Simulation summary

Cu$_{2}$SnSSe$_{2}$ [Cmc2$_{1}$], (110) slab, 17.6 Å film / HISS / CBM depth below vacuum: 4.84 eV
BeCdSn$_{2}$As$_{4}$ [I$\bar{4}$], (100) slab, 11.6 Å film / DFT (PBEsol) / CBM depth below vacuum: 4.13 eV
SrCaNI [R$\bar{3}$m], (11$\bar{2}$0) slab, 5.8 Å film / PBEsol+D3(BJ) / CBM depth below vacuum: 1.96 eV
ZnSeF [C2], (100) slab, 17.0 Å film / HSEsol / CBM depth below vacuum: 4.10 eV
Hf$_{2}$PtSe$_{4}$Te$_{2}$ [Cm], free-standing 2D crystal, 2 layers / optB88-vdW (remark: doubtful) / CBM depth below vacuum: 4.74 eV
Mg$_{2}$Cd$_{2}$HgTe$_{5}$ [Imm2], (100) slab, 6.9 Å film / MS0 / CBM depth below vacuum: 3.52 eV
Tl$_{2}$SeI$_{4}$ [I4/mmm], (101) slab, 17.6 Å film / DFT-LDA / CBM depth below vacuum: 4.21 eV
InAlAsSb [P3m1], (11$\bar{2}$0) slab, 10.8 Å film / r2SCAN meta-GGA / CBM depth below vacuum: 3.87 eV
NaAcPo$_{2}$ [R$\bar{3}$m], (10$\bar{1}$0) slab, 8.3 Å film / HSEsol / CBM depth below vacuum: 3.06 eV
BaTiNiAs2, (100) film, about 12 Å thick, with Zr for the outermost Ti / HSE06 hybrid DFT (remark: doubtful) / CBM depth below vacuum: 3.36 eV
PbCuF$_{4}$ [C2/m], (010) slab, 11.5 Å film / optPBE-vdW / CBM depth below vacuum: 7.21 eV
GaAl$_{3}$P$_{3}$As, film with its surfaces parallel to the (11$\bar{2}$0) planes, about 10 Å thick (on the ordered crystal's own axes) / HSE06 hybrid DFT / CBM depth below vacuum: 3.73 eV
CdZn$_{4}$O$_{5}$ [I$\bar{4}$], (100) slab, 11.0 Å film / DFT (PBEsol) / CBM depth below vacuum: 5.23 eV
NaTmS2O8 [P21/m], (010) surface, 3.4 Å film / HISS / CBM depth below vacuum: 4.28 eV
MgZn$_{5}$O$_{6}$ [C2/m], (100) slab, 19.1 Å film / r2SCAN meta-GGA / CBM depth below vacuum: 3.52 eV
Mg$_{2}$Cd$_{2}$S$_{3}$Te [R3m], (11$\bar{2}$0) slab, 8.4 Å film / HSE06 hybrid DFT / CBM depth below vacuum: 3.62 eV
SrCa$_{4}$O$_{5}$ [C2/m], (010) slab, 5.1 Å film / DFT-LDA / CBM depth below vacuum: 1.43 eV
Rb$_{2}$NaRhBr$_{6}$ [P$\bar{3}$m1], (11$\bar{2}$0) slab, 11.0 Å film / HSE12s / CBM depth below vacuum: 3.99 eV
HgTlCl [P4/nmm], (100) slab, 6.5 Å film / DFT (PBEsol) / CBM depth below vacuum: 3.75 eV
YGaSe$_{2}$ [R$\bar{3}$m], (11$\bar{2}$0) slab, 8.1 Å film / HSE06 hybrid DFT / CBM depth below vacuum: 2.82 eV
Zn$_{2}$GaNO$_{2}$ [Cmc2$_{1}$], (100) slab, 14.4 Å film / r2SCAN meta-GGA / CBM depth below vacuum: 3.99 eV
Na$_{2}$ThAg$_{2}$Se$_{4}$ [C2/m], (001) slab, 20.8 Å film / r2SCAN meta-GGA / CBM depth below vacuum: 2.41 eV
Hf$_{2}$TiO$_{6}$ [P4$_{2}$/mnm], (001) slab, 14.0 Å film / DFT-LDA / CBM depth below vacuum: 2.41 eV
orthorhombic perovskite bismuth indate [Pna2$_{1}$], (100) slab, 11.9 Å film / HSE06 hybrid DFT / CBM depth below vacuum: 3.09 eV
Sn4SSe7 [Cm], sheet, 1 layer / HSE06+D3(BJ) (remark: doubtful) / CBM depth below vacuum: 5.03 eV
YAsO [Imm2], (100) slab, 3.9 Å film / DFT (PBEsol) / CBM depth below vacuum: 3.59 eV
Mg$_{2}$Zn$_{3}$S$_{4}$Te [R3m], (11$\bar{2}$0) slab, 7.9 Å film / WC / CBM depth below vacuum: 3.35 eV
Bi2Sb2TeSe5, sheet / r2SCAN+D3(BJ) / CBM depth below vacuum: 4.91 eV
AuGaSe$_{2}$ [Pna2$_{1}$], (010) slab, 12.8 Å film / v2-sregTM / CBM depth below vacuum: 3.85 eV
WO2Cl2, S substituting for Cl in a sheet, 25% S / TASK (remark: doubtful) / CBM depth below vacuum: 6.85 eV
Y2LuScO6 [P21/c], (010) surface, 10.9 Å film / HSE03 / CBM depth below vacuum: 1.81 eV
CsSnF$_{2}$Br [Cm], (010) slab, 7.1 Å film / BEEF-vdW / CBM depth below vacuum: 2.56 eV